Relaxed structures from a DFT study of Fe on Si's site near the interface of pseudomorphic Si0.75Ge0.25 on Si(001)

They can include metastable forms and reference structures, such as a clean host or a free molecule. Learned potentials proposed many of the starting structures, and made any amorphous part.

A periodic cell (FeGe30Si209, charge -2, net moment 4 μB), relaxed in r2SCAN:
240
Lattice="12.174 0 0 0 12.174 0 0 0 32.9198" pbc="T T T"
Si 7.918 0.588 0.691
Si 11.566 1.844 0.695
Si 3.041 3.021 0.714
Si 6.682 4.276 0.693
Ge 10.345 5.463 0.715
Si 1.832 6.674 0.712
Si 5.473 7.915 0.709
Ge 9.123 9.124 0.715
Ge 0.631 10.298 0.694
Si 4.273 11.554 0.718
Ge 0.016 0.014 2.092
Si 3.665 1.202 2.084
Ge 7.312 2.431 2.088
Si 10.971 3.619 2.11
Si 2.41 4.838 2.065
Si 6.107 6.096 2.06
Si 9.75 7.294 2.122
Si 1.234 8.467 2.112
Si 4.861 9.725 2.091
Si 8.476 10.966 2.092
Ge 4.254 5.478 3.445
Si 7.914 6.692 3.443
Si 1.872 0.59 3.469
Si 5.475 1.779 3.469
Si 9.167 3.013 3.482
Si 0.608 4.256 3.462
Si 11.583 7.874 3.475
Si 3.046 9.117 3.471
Si 6.677 10.334 3.467
Ge 10.311 11.55 3.501
Si 3.616 7.298 4.848
Si 7.301 8.496 4.799
Si 10.977 9.685 4.827
Si 2.474 10.952 4.829
Si 6.095 12.155 4.848
Si 9.724 1.224 4.899
Ge 1.22 2.412 4.869
Ge 4.875 3.606 4.886
Ge 8.534 4.858 4.86
Si 0.008 6.057 4.856
Si 7.896 0.613 6.236
Si 1.826 6.654 6.228
Ge 5.486 7.859 6.214
Ge 9.145 9.057 6.21
Ge 0.627 10.331 6.219
Si 4.269 11.589 6.212
Si 11.547 1.796 6.267
Si 3.036 3.023 6.293
Si 6.713 4.226 6.276
Si 10.389 5.443 6.253
Si 3.663 1.197 7.63
Si 7.307 2.408 7.635
Si 10.972 3.622 7.629
Si 2.434 4.851 7.63
Si 6.086 6.027 7.636
Si 9.735 7.225 7.627
Si 1.216 8.466 7.589
Ge 4.888 9.757 7.611
Ge 8.551 10.946 7.631
Si 0.005 12.161 7.632
Si 1.832 0.579 8.98
Si 5.479 1.822 9.003
Si 9.151 2.994 8.987
Si 0.616 4.235 9.003
Si 4.266 5.419 8.998
Si 7.917 6.625 8.979
Ge 11.57 7.88 9.018
Ge 3.013 9.099 9.009
Si 6.721 10.316 9.013
Si 10.399 11.539 9.035
Si 1.241 2.399 10.334
Si 8.52 4.81 10.333
Si 9.751 1.181 10.369
Si 4.865 3.625 10.4
Si 0.046 6.04 10.404
Ge 3.67 7.232 10.428
Ge 7.318 8.464 10.397
Si 10.977 9.727 10.433
Si 2.381 10.941 10.375
Ge 6.117 12.155 10.389
Si 6.721 4.264 11.742
Ge 10.326 5.492 11.743
Si 7.96 0.606 11.775
Ge 11.597 1.776 11.764
Si 3.006 3.013 11.752
Si 1.843 6.585 11.818
Si 5.522 7.782 11.824
Si 9.145 9.14 11.787
Si 0.64 10.289 11.804
Ge 4.222 11.506 11.773
Si 3.631 1.19 13.132
Si 7.311 2.428 13.107
Si 1.292 8.446 13.149
Ge 10.951 3.649 13.193
Si 2.522 4.813 13.201
Si 6.057 5.987 13.227
Si 9.703 7.325 13.154
Ge 4.89 9.629 13.199
Si 8.534 10.962 13.155
Si 0.034 12.105 13.174
Fe 4.747 4.046 13.558
Si 1.871 0.502 14.528
Ge 5.437 1.929 14.539
Si 9.06 3.089 14.534
Si 0.674 4.231 14.503
Si 7.885 6.719 14.515
Ge 11.576 7.916 14.515
Si 6.716 10.389 14.548
Si 10.359 11.552 14.52
Si 3.113 8.845 14.608
Si 4.608 4.507 15.804
Si 6.063 0.045 15.909
Ge 9.716 1.239 15.896
Ge 1.26 2.396 15.91
Si 8.485 4.921 15.909
Ge 0.043 6.042 15.94
Si 7.296 8.545 15.912
Si 10.954 9.758 15.918
Si 2.482 10.807 15.882
Si 3.776 6.951 16.044
Si 3.099 3.229 17.21
Si 6.581 4.413 17.205
Si 7.863 0.649 17.289
Si 11.563 1.848 17.294
Si 10.317 5.481 17.282
Si 5.485 7.949 17.316
Si 9.122 9.153 17.271
Si 0.617 10.36 17.264
Si 4.239 11.593 17.255
Si 1.853 6.712 17.363
Si 3.665 1.323 18.549
Si 0.003 0.018 18.627
Si 7.224 2.532 18.562
Si 10.935 3.671 18.648
Si 9.736 7.327 18.64
Si 4.869 9.79 18.641
Si 8.505 10.986 18.633
Si 2.389 4.884 18.713
Si 6.119 6.158 18.698
Si 1.209 8.556 18.657
Si 1.844 0.674 19.945
Si 5.463 1.865 19.974
Si 9.074 3.078 19.959
Si 0.566 4.28 20.043
Si 4.259 5.514 20.013
Si 7.935 6.739 20.045
Si 11.556 7.939 20.007
Si 3.044 9.171 20.002
Si 6.693 10.378 20.009
Si 10.342 11.589 19.987
Si 6.081 0.041 21.348
Si 9.71 1.249 21.331
Si 2.438 11.015 21.334
Si 1.203 2.448 21.365
Si 4.861 3.679 21.36
Si 8.521 4.888 21.37
Si 12.154 6.118 21.382
Si 3.646 7.339 21.368
Si 7.305 8.563 21.385
Si 10.943 9.768 21.361
Si 7.905 0.633 22.716
Si 11.541 1.842 22.709
Si 3.034 3.065 22.719
Si 6.689 4.278 22.724
Si 10.338 5.496 22.739
Si 1.819 6.724 22.726
Si 5.473 7.939 22.73
Si 9.129 9.164 22.74
Si 0.609 10.387 22.701
Si 4.258 11.599 22.712
Si 12.156 0.02 24.077
Si 3.645 1.24 24.081
Si 7.301 2.452 24.085
Si 10.954 3.665 24.087
Si 2.428 4.89 24.081
Si 6.081 6.105 24.084
Si 9.728 7.325 24.092
Si 1.211 8.556 24.074
Si 4.862 9.768 24.079
Si 8.514 10.986 24.092
Si 1.816 0.627 25.437
Si 5.475 1.839 25.443
Si 9.128 3.054 25.448
Si 0.607 4.274 25.446
Si 4.256 5.491 25.443
Si 11.563 7.933 25.442
Si 3.038 9.152 25.439
Si 6.688 10.365 25.446
Si 7.906 6.709 25.45
Si 10.342 11.582 25.452
Si 6.079 0.012 26.809
Si 9.737 1.231 26.815
Si 1.215 2.448 26.808
Si 4.866 3.663 26.804
Si 8.516 4.877 26.808
Si 12.17 6.101 26.803
Si 3.646 7.319 26.798
Si 7.298 8.535 26.806
Si 10.95 9.751 26.808
Si 2.426 10.974 26.802
Si 7.907 0.613 28.169
Si 11.566 1.837 28.173
Si 3.045 3.05 28.168
Si 6.691 4.262 28.169
Si 10.345 5.481 28.165
Si 1.825 6.705 28.164
Si 5.473 7.917 28.162
Si 9.126 9.137 28.169
Si 0.607 10.356 28.166
Si 4.253 11.574 28.169
Si 0.003 0.005 29.53
Si 3.65 1.224 29.534
Si 7.297 2.434 29.533
Si 10.956 3.659 29.538
Si 2.435 4.877 29.526
Si 6.077 6.087 29.526
Si 9.731 7.304 29.525
Si 1.218 8.529 29.528
Si 4.867 9.74 29.521
Si 8.518 10.962 29.532
Si 1.828 0.607 30.896
Si 5.475 1.824 30.903
Si 9.125 3.038 30.893
Si 0.617 4.263 30.893
Si 4.256 5.477 30.898
Si 7.902 6.693 30.884
Si 11.563 7.905 30.878
Si 3.052 9.123 30.89
Si 6.69 10.347 30.888
Si 10.351 11.57 30.888
Si 8.495 4.861 32.239
Si 0.02 6.093 32.247
Si 7.275 8.51 32.242
Si 10.954 9.73 32.222
Si 2.473 10.956 32.243
Si 9.743 1.214 32.26
Si 1.22 2.433 32.257
Si 4.857 3.649 32.265
Si 3.65 7.3 32.267
Si 6.087 12.165 32.26

A periodic cell (FeGe30Si209), relaxed in HSE06:
240
Lattice="12.174 0 0 0 12.174 0 0 0 32.9198" pbc="T T T"
Si 7.915 0.599 0.686
Si 11.564 1.855 0.691
Si 3.038 3.031 0.71
Si 6.68 4.289 0.688
Ge 10.344 5.475 0.715
Si 1.83 6.684 0.708
Si 5.469 7.927 0.705
Ge 9.121 9.136 0.713
Ge 0.63 10.307 0.69
Si 4.27 11.565 0.715
Ge 0.013 0.026 2.088
Si 3.659 1.215 2.081
Ge 7.311 2.445 2.083
Si 10.969 3.632 2.107
Si 2.406 4.849 2.061
Si 6.107 6.111 2.054
Si 9.752 7.31 2.122
Si 1.232 8.477 2.11
Si 4.857 9.739 2.088
Si 8.47 10.98 2.089
Ge 4.249 5.497 3.439
Si 7.912 6.711 3.438
Si 1.865 0.611 3.47
Si 5.469 1.797 3.463
Si 9.164 3.028 3.481
Si 0.603 4.276 3.462
Si 11.582 7.894 3.48
Si 3.04 9.136 3.468
Si 6.67 10.354 3.464
Ge 10.305 11.569 3.5
Si 6.088 0.004 4.843
Si 3.611 7.32 4.844
Si 7.296 8.516 4.793
Si 10.975 9.71 4.833
Si 2.468 10.975 4.827
Si 9.719 1.244 4.902
Ge 1.208 2.435 4.875
Ge 4.868 3.626 4.881
Ge 8.534 4.88 4.858
Si 0.005 6.077 4.861
Si 7.886 0.64 6.23
Si 1.822 6.682 6.229
Ge 5.481 7.883 6.209
Ge 9.137 9.077 6.21
Ge 0.621 10.372 6.229
Si 4.262 11.619 6.204
Si 11.532 1.827 6.28
Si 3.029 3.05 6.292
Si 6.708 4.252 6.268
Si 10.384 5.464 6.259
Si 3.656 1.226 7.626
Si 7.304 2.44 7.626
Si 2.429 4.879 7.631
Si 6.079 6.05 7.632
Si 9.724 7.245 7.63
Si 1.208 8.498 7.587
Ge 4.882 9.788 7.603
Ge 8.539 10.973 7.623
Si 0.001 0.032 7.654
Si 10.956 3.652 7.65
Si 1.837 0.636 9.001
Si 5.477 1.856 8.984
Si 9.121 3.031 9.007
Si 0.614 4.268 9.01
Si 4.261 5.443 8.997
Si 7.903 6.645 8.983
Ge 11.56 7.914 9.015
Ge 3.005 9.146 9.003
Si 6.708 10.351 9.014
Si 10.377 11.576 9.033
Ge 6.118 0.03 10.383
Si 9.734 1.214 10.375
Si 1.259 2.462 10.372
Si 4.867 3.643 10.389
Si 8.48 4.844 10.367
Si 0.033 6.072 10.401
Ge 3.655 7.27 10.413
Ge 7.308 8.493 10.393
Si 10.95 9.761 10.42
Si 2.373 10.987 10.38
Ge 10.318 5.51 11.743
Si 7.954 0.631 11.794
Ge 11.596 1.799 11.753
Si 3.054 3.067 11.778
Si 6.675 4.262 11.77
Si 1.822 6.666 11.815
Si 5.484 7.858 11.819
Si 9.132 9.159 11.788
Si 0.605 10.34 11.776
Ge 4.22 11.58 11.766
Si 7.33 2.461 13.128
Si 9.678 7.333 13.148
Si 1.234 8.52 13.128
Si 3.611 1.244 13.151
Ge 10.977 3.667 13.183
Si 2.528 4.889 13.202
Si 6.023 6.034 13.211
Ge 4.874 9.712 13.187
Si 8.527 10.973 13.159
Si 0.012 12.132 13.168
Si 1.834 0.562 14.521
Ge 5.472 1.862 14.522
Si 9.101 3.083 14.543
Si 0.683 4.264 14.534
Fe 4.271 5.471 14.53
Si 7.876 6.701 14.538
Ge 11.544 7.939 14.515
Si 10.353 11.556 14.521
Si 3.023 9.074 14.552
Si 6.724 10.37 14.553
Ge 9.716 1.224 15.911
Ge 1.233 2.409 15.922
Si 4.845 3.76 15.88
Si 8.509 4.895 15.911
Ge 0.02 6.068 15.935
Si 3.684 7.212 15.856
Si 7.307 8.531 15.906
Si 10.943 9.77 15.925
Si 2.436 10.923 15.901
Si 6.078 12.17 15.924
Si 7.875 0.6 17.304
Si 11.556 1.827 17.316
Si 3.079 3.065 17.289
Si 6.686 4.288 17.267
Si 10.323 5.465 17.296
Si 1.877 6.691 17.294
Si 5.477 7.904 17.25
Si 9.126 9.132 17.278
Si 0.608 10.353 17.274
Si 4.25 11.554 17.268
Si 3.664 1.217 18.633
Si 7.288 2.448 18.635
Si 6.088 6.1 18.64
Si 9.738 7.307 18.642
Si 1.23 8.525 18.633
Si 4.863 9.729 18.627
Si 8.512 10.95 18.649
Si 10.947 3.654 18.661
Si 2.443 4.868 18.66
Si 0 12.169 18.652
Si 1.83 0.617 19.998
Si 5.477 1.827 20.006
Si 9.117 3.043 20.006
Si 0.607 4.265 20.01
Si 4.269 5.483 20.01
Si 7.912 6.702 20.006
Si 11.572 7.91 19.993
Si 3.045 9.134 20.002
Si 6.686 10.337 20.001
Si 10.343 11.56 20.005
Si 9.733 1.214 21.363
Si 1.216 2.436 21.364
Si 4.87 3.653 21.368
Si 8.518 4.872 21.365
Si 0 6.091 21.366
Si 3.652 7.308 21.366
Si 7.301 8.521 21.369
Si 10.958 9.734 21.36
Si 2.439 10.963 21.36
Si 6.087 12.17 21.36
Si 7.911 0.603 22.725
Si 11.562 1.826 22.721
Si 3.041 3.047 22.725
Si 6.695 4.26 22.728
Si 10.346 5.479 22.723
Si 1.826 6.7 22.726
Si 5.476 7.913 22.729
Si 9.132 9.129 22.725
Si 0.609 10.351 22.719
Si 4.261 11.568 22.724
Si 12.172 0.001 24.083
Si 3.651 1.22 24.084
Si 7.304 2.431 24.085
Si 10.956 3.653 24.084
Si 2.433 4.872 24.086
Si 6.085 6.086 24.088
Si 9.738 7.303 24.086
Si 1.217 8.526 24.084
Si 4.869 9.742 24.085
Si 8.523 10.954 24.087
Si 1.824 0.612 25.444
Si 5.477 1.825 25.445
Si 9.13 3.041 25.445
Si 0.607 4.263 25.446
Si 4.259 5.478 25.446
Si 7.913 6.694 25.447
Si 11.564 7.915 25.445
Si 3.043 9.134 25.444
Si 6.695 10.347 25.446
Si 10.348 11.566 25.448
Si 6.085 -0.001 26.806
Si 9.74 1.218 26.811
Si 1.217 2.438 26.807
Si 4.869 3.651 26.805
Si 8.519 4.865 26.807
Si 12.172 6.088 26.808
Si 3.651 7.306 26.802
Si 7.306 8.52 26.806
Si 10.957 9.74 26.808
Si 2.434 10.961 26.805
Si 7.909 0.609 28.167
Si 11.567 1.83 28.17
Si 3.045 3.045 28.167
Si 6.692 4.257 28.168
Si 10.345 5.474 28.166
Si 1.827 6.699 28.165
Si 5.478 7.91 28.161
Si 9.13 9.133 28.168
Si 0.611 10.35 28.165
Si 4.258 11.567 28.168
Si 0.005 0.002 29.526
Si 3.652 1.221 29.531
Si 7.299 2.431 29.531
Si 10.956 3.654 29.536
Si 2.437 4.873 29.525
Si 6.078 6.084 29.525
Si 9.733 7.301 29.523
Si 1.221 8.525 29.527
Si 4.872 9.735 29.52
Si 8.521 10.96 29.53
Si 1.829 0.609 30.892
Si 5.474 1.827 30.9
Si 9.124 3.039 30.89
Si 0.617 4.265 30.889
Si 4.256 5.48 30.896
Si 7.902 6.697 30.881
Si 11.563 7.907 30.875
Si 3.054 9.125 30.887
Si 6.69 10.35 30.886
Si 10.352 11.574 30.883
Si 8.494 4.867 32.236
Si 0.02 6.098 32.244
Si 7.274 8.515 32.24
Si 10.953 9.735 32.218
Si 2.476 10.96 32.239
Si 9.743 1.218 32.258
Si 1.22 2.438 32.253
Si 4.856 3.654 32.263
Si 3.65 7.304 32.265
Si 6.086 12.171 32.257

A periodic cell (FeGe30Si209, net moment 4 μB), relaxed in HSE06:
240
Lattice="12.174 0 0 0 12.174 0 0 0 32.9198" pbc="T T T"
Si 7.914 0.599 0.681
Si 11.563 1.855 0.687
Si 3.037 3.031 0.707
Si 6.679 4.288 0.685
Ge 10.343 5.474 0.711
Si 1.829 6.683 0.705
Si 5.468 7.926 0.702
Ge 9.12 9.134 0.709
Ge 0.63 10.306 0.685
Si 4.27 11.565 0.709
Si 6.105 6.109 2.05
Ge 0.013 0.025 2.081
Si 3.661 1.214 2.073
Ge 7.31 2.443 2.077
Si 10.969 3.631 2.102
Si 2.405 4.848 2.056
Si 9.75 7.309 2.116
Si 1.229 8.476 2.104
Si 4.854 9.738 2.08
Si 8.469 10.979 2.081
Ge 4.248 5.496 3.434
Si 7.909 6.71 3.431
Si 1.868 0.608 3.459
Si 5.469 1.796 3.456
Si 9.164 3.027 3.473
Si 0.603 4.274 3.456
Si 11.58 7.892 3.472
Si 3.038 9.134 3.46
Si 6.665 10.354 3.452
Ge 10.305 11.568 3.49
Si 6.088 0.002 4.832
Ge 8.531 4.877 4.848
Si 3.608 7.319 4.837
Si 7.288 8.518 4.779
Si 10.971 9.708 4.821
Si 2.466 10.973 4.816
Si 9.72 1.241 4.89
Ge 1.213 2.431 4.862
Ge 4.869 3.624 4.874
Si 0.003 6.076 4.852
Si 7.886 0.638 6.217
Si 10.382 5.463 6.247
Si 1.82 6.682 6.221
Ge 5.477 7.883 6.2
Ge 9.126 9.083 6.191
Ge 0.618 10.367 6.214
Si 4.26 11.616 6.19
Si 11.539 1.818 6.261
Si 3.03 3.047 6.282
Si 6.708 4.249 6.26
Si 12.172 0.023 7.64
Si 3.655 1.219 7.613
Si 7.305 2.434 7.614
Si 10.966 3.643 7.623
Si 2.427 4.877 7.618
Si 6.077 6.049 7.62
Si 9.71 7.251 7.603
Si 1.204 8.499 7.576
Ge 4.88 9.789 7.592
Ge 8.538 10.975 7.614
Si 1.833 0.625 8.983
Si 5.477 1.844 8.97
Si 9.14 3.016 8.977
Si 0.611 4.265 8.994
Si 4.259 5.441 8.983
Si 7.901 6.644 8.969
Ge 11.536 7.926 8.983
Ge 3.003 9.151 8.992
Si 6.706 10.352 9.001
Si 10.376 11.573 9.026
Si 1.256 2.451 10.348
Si 8.509 4.829 10.323
Ge 6.115 0.023 10.382
Si 9.737 1.212 10.37
Si 4.869 3.634 10.365
Si 0 6.086 10.353
Ge 3.651 7.271 10.394
Ge 7.305 8.493 10.378
Si 10.945 9.759 10.415
Si 2.373 10.988 10.378
Ge 11.6 1.803 11.748
Si 3.049 3.061 11.747
Si 6.718 4.223 11.706
Ge 10.317 5.508 11.733
Si 1.772 6.697 11.75
Si 7.957 0.622 11.79
Si 5.482 7.848 11.804
Si 9.125 9.152 11.784
Si 0.601 10.344 11.773
Ge 4.219 11.576 11.775
Si 7.338 2.451 13.125
Si 2.448 4.912 13.07
Si 6.111 5.994 13.097
Si 9.674 7.327 13.147
Si 1.228 8.525 13.126
Si 3.615 1.256 13.154
Ge 10.982 3.672 13.182
Ge 4.868 9.693 13.197
Si 8.526 10.965 13.159
Si 0.013 12.137 13.167
Si 1.832 0.579 14.522
Ge 5.485 1.855 14.533
Si 9.107 3.079 14.542
Si 0.698 4.287 14.521
Fe 4.257 5.481 14.543
Si 7.869 6.678 14.533
Ge 11.539 7.943 14.515
Si 10.353 11.555 14.52
Si 3.006 9.083 14.571
Si 6.725 10.354 14.556
Ge 9.727 1.224 15.914
Ge 1.255 2.434 15.918
Si 8.516 4.884 15.92
Ge 0.025 6.08 15.939
Si 7.291 8.511 15.905
Si 10.936 9.771 15.929
Si 2.427 10.941 15.904
Si 6.086 12.156 15.927
Si 4.937 3.696 15.98
Si 3.605 7.288 15.972
Si 7.884 0.596 17.309
Si 11.571 1.84 17.313
Si 3.096 3.071 17.308
Si 6.739 4.261 17.333
Si 10.329 5.467 17.3
Si 5.466 7.913 17.278
Si 9.116 9.123 17.277
Si 0.6 10.361 17.281
Si 4.25 11.557 17.274
Si 1.83 6.725 17.362
Si 9.736 7.307 18.649
Si 4.867 9.74 18.649
Si 0.002 0.006 18.655
Si 3.666 1.216 18.65
Si 7.323 2.426 18.68
Si 10.953 3.656 18.668
Si 2.444 4.874 18.676
Si 6.091 6.1 18.656
Si 1.196 8.553 18.68
Si 8.512 10.944 18.654
Si 1.832 0.614 20.011
Si 5.483 1.825 20.021
Si 9.142 3.036 20.036
Si 0.61 4.265 20.022
Si 4.271 5.485 20.024
Si 7.914 6.705 20.017
Si 11.55 7.922 20.024
Si 3.043 9.142 20.018
Si 6.689 10.348 20.018
Si 10.345 11.563 20.009
Si 6.09 0.001 21.38
Si 9.746 1.208 21.385
Si 1.218 2.436 21.375
Si 4.873 3.654 21.378
Si 8.522 4.873 21.375
Si 12.172 6.093 21.376
Si 3.651 7.312 21.376
Si 7.302 8.526 21.38
Si 10.946 9.745 21.382
Si 2.438 10.965 21.378
Si 7.916 0.607 22.74
Si 11.571 1.822 22.739
Si 3.044 3.047 22.733
Si 6.699 4.262 22.737
Si 10.348 5.481 22.735
Si 1.825 6.701 22.734
Si 5.477 7.916 22.737
Si 9.124 9.137 22.743
Si 0.608 10.352 22.733
Si 4.263 11.571 22.738
Si 0.003 -0.001 24.099
Si 3.653 1.222 24.095
Si 7.307 2.435 24.095
Si 10.957 3.652 24.093
Si 2.433 4.873 24.092
Si 6.086 6.089 24.094
Si 9.738 7.306 24.094
Si 1.216 8.526 24.093
Si 4.869 9.743 24.095
Si 8.52 10.96 24.104
Si 1.828 0.612 25.455
Si 5.479 1.827 25.452
Si 9.132 3.043 25.453
Si 0.609 4.264 25.452
Si 4.26 5.479 25.45
Si 7.913 6.695 25.453
Si 11.564 7.915 25.453
Si 3.042 9.134 25.451
Si 6.692 10.349 25.458
Si 10.349 11.568 25.459
Si 6.083 0.002 26.814
Si 9.74 1.22 26.818
Si 1.218 2.439 26.813
Si 4.869 3.653 26.809
Si 8.52 4.867 26.812
Si 12.172 6.089 26.812
Si 3.651 7.306 26.807
Si 7.306 8.521 26.812
Si 10.957 9.74 26.815
Si 2.436 10.96 26.812
Si 7.909 0.609 28.172
Si 11.568 1.831 28.175
Si 3.046 3.046 28.17
Si 6.692 4.258 28.171
Si 10.345 5.475 28.17
Si 1.827 6.699 28.168
Si 5.478 7.91 28.165
Si 9.13 9.132 28.172
Si 0.611 10.35 28.17
Si 4.258 11.568 28.174
Si 0.005 0.002 29.528
Si 3.652 1.222 29.534
Si 7.298 2.432 29.533
Si 10.956 3.655 29.538
Si 2.437 4.874 29.527
Si 6.078 6.084 29.527
Si 9.733 7.301 29.525
Si 1.221 8.525 29.528
Si 4.872 9.735 29.522
Si 8.521 10.96 29.532
Si 1.828 0.61 30.892
Si 5.473 1.828 30.9
Si 9.124 3.04 30.89
Si 0.616 4.265 30.889
Si 4.255 5.48 30.896
Si 7.902 6.696 30.881
Si 11.564 7.907 30.875
Si 3.054 9.125 30.886
Si 6.691 10.349 30.886
Si 10.352 11.574 30.883
Si 8.493 4.866 32.234
Si 0.019 6.097 32.242
Si 7.273 8.514 32.238
Si 10.953 9.735 32.215
Si 2.474 10.96 32.235
Si 9.742 1.218 32.255
Si 1.22 2.438 32.251
Si 4.855 3.654 32.261
Si 3.649 7.304 32.264
Si 6.086 12.17 32.254
